* orthorhombic CuReO<sub>4</sub> (copper(I) perrhenate) in Pbcn: r2SCAN+U+rVV10 E<sub>f</sub> -1.5 eV per atom
* rhombohedral CuGePt<sub>14</sub> in R3m: DFT (PBEsol) E<sub>f</sub> -0.1 eV per atom
* trigonal BInTi in P-3m1: r2SCAN meta-GGA E<sub>f</sub> -0.6 eV per atom
* monoclinic S<sub>4</sub>Ta<sub>6</sub>Tl in P2<sub>1</sub>/c: r2SCAN meta-GGA E<sub>f</sub> -0.8 eV per atom
* orthorhombic Er<sub>2</sub>Si<sub>3</sub>Zn in Fmmm: r2SCAN meta-GGA E<sub>f</sub> -0.7 eV per atom
* triclinic O<sub>16</sub>Sn<sub>3</sub>V<sub>4</sub> in P-1: r2SCAN meta-GGA E<sub>f</sub> -2.2 eV per atom
* monoclinic CsCuNd<sub>2</sub>Se<sub>4</sub> in C2/m: HSE06 hybrid DFT E<sub>f</sub> -1.7 eV per atom
* triclinic BLaN<sub>2</sub> in P-1: r2SCAN meta-GGA E<sub>f</sub> -1.6 eV per atom
* stannite CZSiS in I-42m: r2SCAN meta-GGA E<sub>f</sub> -0.7 eV per atom
* Sr3ZnGaAsO4 in P4/nmm: r2SCAN meta-GGA E<sub>f</sub> -2.3 eV per atom
* tetragonal AlN<sub>4</sub>PSr<sub>2</sub> in I-4: HSE06 hybrid DFT E<sub>f</sub> -1.1 eV per atom
* rhombohedral N<sub>2</sub>NaNb in R-3m: HSE06 hybrid DFT E<sub>f</sub> -0.8 eV per atom
* orthorhombic Ta<sub>9</sub>Zn in Cmmm: r2SCAN meta-GGA E<sub>f</sub> 0.0 eV per atom
* rhombohedral AgLuS<sub>2</sub> in R-3m: HSE06 hybrid DFT E<sub>f</sub> -1.5 eV per atom
* monoclinic Ge<sub>16</sub>Hf<sub>15</sub>Ta in Cm: r2SCAN meta-GGA E<sub>f</sub> -0.6 eV per atom
* rhombohedral In<sub>26</sub>LiMoP<sub>26</sub> in R3m: r2SCAN+rVV10 E<sub>f</sub> -0.3 eV per atom
* tetragonal TaTe<sub>4</sub> (tantalum tetratelluride) in P4/mcc: r2SCAN+rVV10 E<sub>f</sub> -0.3 eV per atom
* cubic TiO<sub>2</sub> (titanium(IV) oxide) in Fd-3m: HSE06 hybrid DFT E<sub>f</sub> -3.1 eV per atom; vs experiment: TiO2 (rutile, P42/mnm): formation enthalpy -944 kJ/mol (298 K)
* tetragonal InRh in P4/mmm: r2SCAN+rVV10 E<sub>f</sub> -0.5 eV per atom
* orthorhombic LaNbO<sub>4</sub> (lanthanum orthoniobate) in Pbcn: r2SCAN+rVV10 E<sub>f</sub> -3.5 eV per atom
* monoclinic Ga<sub>8</sub>Ge<sub>8</sub>Hf<sub>7</sub>W in Pm: r2SCAN meta-GGA E<sub>f</sub> -0.4 eV per atom
* trigonal BeLiNbO<sub>3</sub> in P3m1: r2SCAN meta-GGA E<sub>f</sub> -2.7 eV per atom
* rhombohedral Hf<sub>2</sub>Li<sub>6</sub>N<sub>8</sub>SrZr<sub>2</sub> in R-3m: r2SCAN meta-GGA E<sub>f</sub> -1.4 eV per atom
* hexagonal C<sub>3</sub>Re<sub>4</sub>W in P-6m2: r2SCAN meta-GGA E<sub>f</sub> -0.1 eV per atom
* orthorhombic AlBO<sub>4</sub>Zn in Pnma: r2SCANh E<sub>f</sub> -2.6 eV per atom
* monoclinic CdCu<sub>16</sub>PoSi<sub>7</sub>Te<sub>32</sub>Zn<sub>7</sub> in Cm: HSEsol E<sub>f</sub> -0.3 eV per atom
* tetragonal CuKO in I4<sub>1</sub>/acd: HSE06 hybrid DFT E<sub>f</sub> -1.0 eV per atom
* hexagonal BaNb<sub>3</sub>O<sub>6</sub> in P6<sub>3</sub>/mcm: r2SCAN meta-GGA E<sub>f</sub> -2.9 eV per atom
* Mn5Si2 in Ibam: r2SCAN meta-GGA E<sub>f</sub> -0.3 eV per atom
* monoclinic AlLiMg<sub>2</sub>N<sub>4</sub>Sr<sub>2</sub> in P2<sub>1</sub>/c: r2SCAN meta-GGA E<sub>f</sub> -1.0 eV per atom
* LiRhZnGe in F-43m: r2SCAN+rVV10 E<sub>f</sub> -0.4 eV per atom
* SrHfP2 in R-3m: r2SCAN meta-GGA E<sub>f</sub> -1.4 eV per atom